We ran LAK on r2SCAN geometries on an O atom (bonded to 2 In and 1 Ga; 3.31 Å from the defect) at an O vacancy holding one H (charge +1; as H on metal; the missing O was bonded to 2 Ga and 1 Zn; nearest metals Ga at 1.7 Å, Zn at 1.8 Å, Ga at 2.1 Å, Zn at 3.6 Å and In at 3.6 Å) in a-InGaZnO4 (cooling rate 3 K/ps) (remark: such values missed their lab check; a learned potential made the glass; includes a lasting rearrangement of the glass) and found that its quadrupole coupling C_Q of ¹⁷O is 3.28 MHz.